Computed values

In7GaSe8 (R3m), sheet, 2 layers by HSE06+D3 => energy of cleavage 0.19 J/m²
monoclinic USb2O6 (C2/m, No. 12), 2D sheet, 1 layer by PET-OMat-S+D3(BJ) (machine-learned potential) => energy of cleavage 0.66 J/m²
monoclinic HfSbSe4 (C2/m, No. 12), 2D sheet, 2 layers by optB88-vdW => energy of cleavage 0.38 J/m²
Sb2S2Te (R3m), sheet, 1 layer by SevenNet-0+D3(BJ) (machine-learned potential) => energy of cleavage 0.41 J/m²
orthorhombic Ga4Se3S (Pmc21, No. 26), 2D sheet, 2 layers by PET-OMat-S+D3(BJ) (machine-learned potential) => energy of cleavage 0.30 J/m²
monoclinic Sn3ZrS7Se (Pm, No. 6), 2D sheet, 2 layers by HSE06+D3 => energy of cleavage 0.23 J/m²
trigonal HfAg2Cl6 (P-31m, No. 162), 2D sheet, 1 layer by r2SCAN+D3(BJ) => energy of cleavage 0.19 J/m²
monoclinic CrV2S6 (C2/m, No. 12), 2D sheet, 2 layers by r2SCAN+D3(BJ) (remark: doubtful: the cells may differ in a second way, such as a distortion that only some of them made, so their differences needn't come from the stated change) => energy of cleavage 0.38 J/m²
orthorhombic MoWS3Se (Pmn21, No. 31), 2D sheet, 3 layers by HSE06+D3 => energy of cleavage 0.39 J/m²
monoclinic Mo2SSeTe2 (Cm, No. 8), 2D sheet, 1 layer by r2SCAN+D3(BJ) => energy of cleavage 0.45 J/m²
monoclinic MoTaS3Te (P2/m, No. 10), 2D sheet, 3 layers by r2SCAN+rVV10 => energy of cleavage 0.44 J/m²
monoclinic Bi2BaO4 (C2/m, No. 12), 2D sheet, 2 layers by PET-OMat-S+D3(BJ) (machine-learned potential) => energy of cleavage 0.43 J/m²
rhombohedral BiAsSe3 (R3m, No. 160), 2D sheet, 2 layers by vdW-DF-C09 => energy of cleavage 0.44 J/m²
SnGeSe4 (P2/m), sheet, 1 layer by r2SCAN+D3(BJ) => energy of cleavage 0.31 J/m²
monoclinic In2Te5 (C2/m, No. 12), 2D sheet, 3 layers by PET-OMAD-S+D3(BJ) (machine-learned potential) => energy of cleavage 0.66 J/m²
monoclinic ZrS3 (P21/m, No. 11), 2D sheet, 1 layer by PET-OMat-S+D3(BJ) (machine-learned potential) => energy of cleavage 0.38 J/m²